Simulation summary

* LiScTe2 in P3m1: HSE06 volume 28 Å³ per atom
* YGe in P21/m: HSE06 volume 23 Å³ per atom
* Ti5CrSe6 in P-31m: GGA-PBEsol volume 17 Å³ per atom
* ordered MoS0.25Te1.75 in P3m1, [0001] axis strained uniaxially by -1%: r²SCAN+rVV10 volume 24 Å³ per atom